DFT results

According to r2SCAN, In2AsP [P-4m2] has a formation enthalpy of -0.38 eV per atom.
At the r²SCAN+rVV10 level, Cd6 Cs2 Te7 [P-3, #147] shows a formation enthalpy of -0.69 eV per atom.
According to HSE06, Al1 Au1 Hf1 [F-43m, #216] has a formation enthalpy of -0.58 eV per atom.
According to r2SCAN, KCr3S5 [C2/m] has a formation enthalpy of -1.16 eV per atom.
At the r²SCAN+rVV10 level, N1 Nb2 O4 Tl1 [P2_1/m, #11] shows a formation enthalpy of -2.19 eV per atom.
At the r²SCAN+D4 level, As2 Bi2 Ge2 Se3 [P-3m1, #164] shows a formation enthalpy of -0.21 eV per atom.
According to r2SCAN, In1 Sn1 Te1 [R-3m, #166] has a formation enthalpy of -0.31 eV per atom.
According to r2SCAN, Al1 Pd1 Th1 [P-62m, #189] has a formation enthalpy of -0.83 eV per atom.
According to r²SCAN+rVV10, Ba1 Ge2 Ra3 [P2_1/m, #11] has a formation enthalpy of -0.53 eV per atom.
At the r²SCAN+U level, RbCuFeF7 [C2] shows a formation enthalpy of -2.37 eV per atom.
At the r²SCAN+rVV10 level, Cs2 Cu1 F6 Mn1 [I4/mmm, #139] shows a formation enthalpy of -2.73 eV per atom.
According to PBE, B6 Co1 V2 [P6/mmm, #191] has a formation enthalpy of -0.45 eV per atom.